Computed values

## SrNiZn$_3$ (Cmcm)
r²SCAN results
strontium 4d density of states at the Fermi energy per eV per strontium atom: 0.79
nickel 3d density of states at the Fermi energy per eV per nickel atom: 0.50
zinc 3d density of states at the Fermi energy per eV per zinc atom: 0.009

## Ag2S (P4/nmm)
r²SCAN shifted to the HSE06 gap results
ordinary refractive index at 589 nm: 3.22
c-axis refractive index at 589 nm: 2.68
measured: Ag2S (P21/c): refractive index = 3.55 (at 589 nm), refractive index = 3.55 (at 589 nm, only one index listed)

## ScNiSi2 (Cmcm)
r²SCAN results
bare conduction-electron plasma energy E$_p$: 4.59 eV
smallest eigenvalue of the unscreened plasma frequency tensor: 3.67 eV
ħω of the lowest plasmon: 17.96 eV
total solar absorptance of an opaque surface: 46 %
visible transmittance T$_{vis}$ at a film thickness of 10 nm: 24 %
bandwidth of hyperbolic dispersion: 0.00 eV

## monoclinic potassium lutetium tungstate
r²SCAN results
electron occupation of the 3p subshell per potassium atom: 6.0
mean energy of the filled potassium 3p states measured from the valence band edge: -10.88 eV
electron occupation of the 5d subshell per lutetium atom: 1.1
mean energy of the filled lutetium 5d states measured from the valence band edge: -2.73 eV
electron occupation of the 4f subshell per lutetium atom: 14
mean energy of the filled lutetium 4f states measured from the valence band edge: -1.45 eV

## RbSeS$_4$ (P$\bar{1}$)
r²SCAN+rVV10 results
avg. Bader charge (Rb): 0.84 e
avg. Bader charge (Se): 0.23 e
avg. Bader charge (S): -0.27 e

## Y5GeSe5 (C2/m)
r²SCAN+rVV10 results
intraband plasma frequency: 2.85 eV
v$_F$,rms: 6.38 ×10⁵ m/s
figure of merit ρ$_{0λ}$: 39.2 ×10⁻¹⁶ Ω m²
min. plasma freq.: 2.59 eV
Drude plasma energy (maximum over directions): 3.20 eV
ρλ along the most favorable axis: 31.7 ×10⁻¹⁶ Ω m²

## Cu$_5$Ge$_4$ (C2)
r²SCAN results
E$_{form}$: 0.11 eV/atom

## Mg$_2$Rh$_3$Zn (Cmmm)
r²SCAN results
real permittivity ε′ at 633 nm: -4.2
imaginary part of the dielectric function at 633 nm: 10

## Ag$_7$Zn$_2$GaSn$_2$ (Cmmm)
r²SCAN results
Ga quadrupolar coupling constant C$_Q$ (absolute value): 5.19 MHz
highest-frequency Ga NQR line: 2.61 MHz
principal EFG component V$_{zz}$ at the Sn site: 6.68 ×10²¹ V/m²
EFG asymmetry (Sn): 0.58

## Ti$_2$Nb$_2$Mo$_3$ (C2/m)
r²SCAN results
shortest Nb–Mo distance: 2.69 Å
shortest Ti–Mo distance: 2.72 Å

## LaIr$_2$SnSb (P4/nmm)
r²SCAN results
lanthanum 5d density of states at the Fermi energy per eV per lanthanum atom: 0.54
lanthanum 4f density of states at the Fermi energy per eV per lanthanum atom: 0.070
iridium 5d density of states at the Fermi energy per eV per iridium atom: 0.33
tin 5s density of states at the Fermi energy per eV per tin atom: 0.021
tin 5p density of states at the Fermi energy per eV per tin atom: 0.27
antimony 5s density of states at the Fermi energy per eV per antimony atom: 0.023

## Ba2PtZn7 (P-4m2)
r²SCAN results
bare conduction-electron plasma energy E$_p$: 4.39 eV
smallest eigenvalue of the unscreened plasma frequency tensor: 3.33 eV
ħω of the lowest plasmon: 10.13 eV
localized surface plasmon resonance quality factor −ε$_1$/ε$_2$ at 633 nm: 0.76
total solar absorptance of an opaque surface: 31 %
visible transmittance T$_{vis}$ at a film thickness of 10 nm: 31 %